Meep, on r2SCAN with the gap of HSE06 predicts that Ba2YNbO6 in Fm-3m (gap: HSE06, wavelength: 190, period: 100, width: 30, height: 150) has a WGP extinction ratio at 190 nm of 45.5 dB and a wire-grid polarizer transmittance at 190 nm of 27 %.